{"formula": "Hf2TaS3Te3", "sg": "Cm, monoclinic", "case": "2D form, 2-layer-thick film", "xc": "rMS-RPBEl", "remark": "doubtful", "workfunction [eV]": 4.5}